{"formula": "HPb2PF10", "sg": "#2", "case": "Sb(Pb), substitution level 1/4", "xc": "DD-RSH-CAM", "remark": "doubtful: differences from other cells or methods may come from unequal k-meshes, smearings or other settings", "largest spin moment on one atom [μB]": 0.202}
{"formula": "graţianite (MnBi2S4)", "xc": "optB86b-vdW", "remark": "not the ground state", "largest spin moment on one atom [μB]": 4.255}
{"formula": "double perovskite strontium aluminum tantalate", "sg": "#225", "case": "In(Ta), substitution level 1/4", "xc": "MS0", "largest spin moment on one atom [μB]": 0.148}
{"formula": "CaVAs2O8", "sg": "C2/m", "case": "(100) surface, 12.0 Å film", "xc": "HSE06", "largest spin moment on one atom [μB]": 0.201}